First-principles data

According to r²SCAN, the (100) surface of Cu8In (space group I4/mmm) (7.8 Å film) (remark: doubtful) has a work function of 4.48 eV.

According to r²SCAN, an Al substitutional on Si (AlSi) in A15 W3Si (space group Pm-3n, #223) (on 1 of 8 sublattice sites) has a substitution energy of -0.23 eV.